With r2SCAN+rVV10, we obtain for Zn4In2AsPTe4 (Pmm2) a shear modulus μ of 27 GPa and an E-modulus of 69 GPa.